The N self-interstitial in Ba3P6O6N8 (P-3, no. 147) (μi fixed by the host's decomposition phases) was studied in r2SCAN with HSE06 band edges (remark: further charges may be stable), where its formation energy with Fermi level at valence band top (charge +3) equals 1.68 eV and its formation energy with Fermi level at valence band top (charge +2) equals 2.30 eV. Within r2SCAN with HSE06 band edges, interstitial Ti in SrTiN2 (P4/nmm) (in the growth that favours it most) (remark: further charges may be stable) is found to have a formation energy with Fermi level at valence band top (charge +4) of -3.38 eV, a formation energy with Fermi level at valence band top (charge +3) of -1.54 eV and a formation energy with Fermi level at valence band top (charge +2) of 0.35 eV.